- LiCaVO4 in I212121: DFT-r2SCAN enthalpy of formation -2.85 eV/atom
- Suzuki-type Li6VCl8: DFT-r2SCAN enthalpy of formation -2.00 eV/atom
- ScW2B6 in R-3m: DFT-PBE enthalpy of formation -0.50 eV/atom
- PtAu7In2 in Pm: DFT-r2SCAN enthalpy of formation -0.15 eV/atom
- TlMoCl6 in P-31m: r2SCAN+U+rVV10 enthalpy of formation -1.02 eV/atom
- rhombohedral Cr2Se3 in R-3: DFT-PBE enthalpy of formation -0.53 eV/atom [experiment: Cr2Se3 (γ): formation enthalpy = -246.7 kJ/mol, or -0.51138 eV/atom (298 K)]
- Li4ZrTiO6 in C2: DFT-r2SCAN enthalpy of formation -2.90 eV/atom
- Li3NiF6 in C2/m: r2SCAN+U enthalpy of formation -2.65 eV/atom